{"formula": "gaseous IrO(hfac)(CO)2", "case": "hfac: hexafluoroacetylacetonate", "xc": "ωB97M-V//ωB97X-D3(BJ)", "spin-state energy of the triplet with respect to the singlet [kJ mol⁻¹]": 39.0}
{"formula": "gaseous Mo(NH2)4", "xc": "ωB97M-V//ωB97X-D3(BJ)", "spin-state energy of the triplet with respect to the singlet [kJ mol⁻¹]": 28.1}
{"formula": "gaseous Ni(NH2NH)(dmap)", "case": "dmap: 1-dimethylamino-2-propoxide", "xc": "ωB97M-V//ωB97X-V", "spin-state energy of the triplet with respect to the singlet [kJ mol⁻¹]": 21.4}
{"formula": "gaseous Ni(SiHCl2)(tmeda)Cl", "case": "tmeda: tetramethylethylenediamine", "xc": "PBE0-D3(BJ)//ωB97X-D3(BJ)", "spin-state energy of the triplet with respect to the singlet [kJ mol⁻¹]": 5.2}